Computed values

formula & system & method & result \\
\hline
AlClI$_{2}$ adsorbed on the Al/Cu-terminated (001) surface of η2-CuAl, indexed with b < c < a & - & rev-vdW-DF2 & closest Al(ads)–Cu(surf) contact 2.35 Å; closest I(ads)–Al(surf) contact 2.76 Å; Al-Cl bond length of the adsorbed species 2.13 Å; longest Al-I bond length in the adsorbate 2.75 Å \\
Al(hfac)(CH3) adsorbed on Al/Cu-terminated θ-CuAl2(101) & hfac: hexafluoroacetylacetonate & rev-vdW-DF2 & closest Al(ads)–Cu(surf) contact 2.41 Å; shortest adsorbate-surface Al-Al bond length 2.97 Å; closest O(ads)–Al(surf) contact 1.96 Å; closest C(ads)–Al(surf) contact 2.15 Å; Al-C bond length of the adsorbed species 1.95 Å; longest Al-O bond length in the adsorbate 1.89 Å \\